hexagonal NbN(10$\bar{1}$0) deposited on tetragonal AgIn$_5$Se$_8$(001) by r2SCAN+rVV10 => shortest distance across 2.28 Å, interface dipole 0.0766 eV
cubic ScAl$_3$(111) deposited on hexagonal LiNbO$_2$(0001) by r2SCAN+rVV10 => shortest distance across 2.92 Å, interface dipole 2.71 eV
rhombohedral PtTe(0001) deposited on tetragonal ZnP$_2$(001) by r2SCAN+rVV10 => shortest distance across 2.65 Å, interface dipole 0.342 eV
orthorhombic NiB(110) deposited on hexagonal MnTe(0001), fit 3 by r2SCAN+rVV10 => shortest distance across 2.25 Å, interface dipole -0.598 eV
cubic Bi$_{12}$SiO$_{20}$(110) deposited on SiO$_2$(100) [I$\bar{4}$2d] by r2SCAN+rVV10 => shortest distance across 1.62 Å
hexagonal NbGe$_2$(10$\bar{1}$0) deposited on trigonal AgScSe$_2$(10$\bar{1}$0) by r2SCAN+rVV10 => shortest distance across 2.50 Å, interface dipole -1.10 eV
Cmcm ScGe(010) on F-43m CuCl(110) by r2SCAN+rVV10 => shortest distance across 2.33 Å, interface dipole -0.905 eV
P-3m1 NiTe2(0001) on P-1 HfZrO4(101) [baddeleyite (-101)] by r2SCAN+rVV10 => shortest distance across 2.23 Å, interface dipole -0.0686 eV